First-principles data

cubic H₆NaReZr in F4̄3m
functional: PBEsol's harmonic phonons
zero-point shift of the gap at a fixed lattice: -382 meV
shift of the gap at 300 K at a fixed lattice: -534 meV